PBEsol+D3(BJ) predicts that In2SeS (R3m) has an electron band mass of 0.08 mₑ.

RPBE predicts that Sc2GaAlO6 (P-6m2) has an electron band mass of 0.57 mₑ.

PBE+D3(BJ) gives Sr3SiSe (P3m1) an electron band mass of 0.19 mₑ.

r2SCAN predicts that Sc4In3YN8 (Pm) (remark: doubtful) has an electron band mass of 0.46 mₑ.

r2SCAN predicts that rhombohedral Al4C3 (R-3m) has an electron band mass of 0.35 mₑ.

rev-vdW-DF2 predicts that WMoSeTe3 (P3m1) (remark: doubtful) has an electron band mass of 0.88 mₑ.

PBEsol gives 3R-CuInO2 an electron band mass of 0.49 mₑ.

r2SCAN predicts that AuBr (I41/amd) (under 4 GPa pressure) has an electron band mass of 0.16 mₑ.

r²SCAN+D3(BJ) predicts that Sn2Pt2S7Se (Cm) (under uniaxial strain of -1.5% in the [100] direction) has an electron band mass of 0.50 mₑ.

PBE gives Li4NH (I41/a) (+2% (100) biaxial strain, out-of-plane dimension fixed) an electron band mass of 0.49 mₑ.

PBEsol gives Li4TaBiNb2O12 (R3) (-1.5% uniaxial strain along [0001]) an electron band mass of 2.30 mₑ.

LDA predicts that Al3PAs2 (C222) has an electron band mass of 0.30 mₑ.

LDA (VWN) gives Mo2S3Se (P3m1) an electron band mass of 0.66 mₑ.

r2SCAN predicts that ScTaO4 (P-4m2) (lattice parameters set to YTaO4 values) (remark: doubtful) has an electron band mass of 0.73 mₑ.

r2SCAN gives InGaO3 (R-3) ([1-100], [11-20] shear strain component = +3.38%) an electron band mass of 0.20 mₑ.

In experiments on SiC (phase not stated), the electron mass is 0.6 m_e. GFN1-xTB (tight binding) predicts that wurtzite SiC has an electron band mass of 0.55 mₑ.